Calculations on the (11-20) facet of rubidium calcium chloride (R3c) (11.3-Å-thick slab) with BEEF-vdW yield a theoretical Eg (direct) of 4.602 eV.
With MS1, we obtain for a nanosheet of N2SI2 (P2_1/c) (1 layer thick) a theoretical Eg (direct) of 1.965 eV.
With GW (G₀W₀@r2SCAN), we obtain for Sb2OSSe (C2/m) a theoretical Eg (direct) of 1.660 eV.
With HISS, we obtain for the (100) facet of AcBr2I (Cmcm) (9.6-Å-thick slab) a theoretical Eg (direct) of 4.262 eV.